Computed values

ordered Sc0.5Al0.5N [P4/mmm, #123], (001) plane strained biaxially by +0.8% by DFT (PBEsol) → energy relative to the unstrained structure 1.681 meV/atom, mean in-plane normal stress in the tension-positive convention 3.524 GPa
GeBiTe3 [R-3, #148] by optB88-vdW → formation energy -0.16 eV atom⁻¹
GaPtPdTi [F-43m, #216], keeping the TiPdNiGa lattice by MACE-MPA-0 (machine-learned potential) (remark: without LO-TO splitting) → highest Γ-point phonon frequency 226 cm-1
Co2Pt2Al [C2/m] by LDA+SOC → density of electronic states g(E) within roughly 0.2 eV on either side of the Fermi level 1.012 states/eV per atom, maximum local spin moment 1.331 μB, largest orbital moment magnitude on any atom 0.050 μB